{"compound": "bare Cu(111) surface", "system": "ordered monolayer of the phosphonic acid C6H7O3P (R-PO(OH)2 → RPO3H* + ½ H2, R = phenyl), grafting density 3.64 molecules/nm², 1 per simulation cell", "method": "optB88-vdW on rev-vdW-DF2 geometries", "remark": "this kind of calculation missed its lab check; such changes were mostly too negative; noisy by about 0.05 eV", "change in work function on coating [eV]": -1.25}
{"compound": "bare monoclinic HfO2(-111)", "system": "ordered monolayer of the thiol C2H6S (R-SH → RS* + H*, R = ethyl, H* on a surface anion), 2.29 molecules per nm², 1 per cell", "method": "rev-vdW-DF2", "remark": "this kind of calculation missed its lab check; such changes were mostly too negative", "change in work function on coating (the step in the vacuum level, with no band bending) [eV]": -0.80}